Calculated properties

Calculations on MgTaIr2 (Fm-3m) with DFT-LDA yield a density of electronic states g(E) within roughly 0.2 eV on either side of the Fermi level of 0.899 states/eV per atom and a Fermi-surface average of vF of 3.192 10⁵ m/s.

With rev-vdW-DF2, we obtain for tetragonal Sc₂NbAlC (P4/mmm) a density of electronic states g(E) within roughly 0.2 eV on either side of the Fermi level of 0.592 states/eV per atom.

With hybrid DFT (HSE06), we obtain for Pd2AgSn (P4/mmm) (on the lattice of Au2AgSn) a density of electronic states g(E) within roughly 0.2 eV on either side of the Fermi level of 0.297 states/eV per atom.

Calculations on rhombohedral Au₂Pd₂SnSb (R3m) (cell parameters taken from Au₂In₂SnSb) with DFT (PBEsol) yield a density of electronic states g(E) within roughly 0.2 eV on either side of the Fermi level of 0.502 states/eV per atom, a ħω_p (directional average) of 4.050 eV, an intraband plasma energy for polarisation parallel to the basal plane of 4.442 eV, a Drude plasma energy ħω_p along the c axis of 3.119 eV, a ⟨ρλ⟩ (orientational average) of 17.26 10⁻¹⁶ Ω m² and a resistivity–mean free path product in the basal plane of 14.83 10⁻¹⁶ Ω m².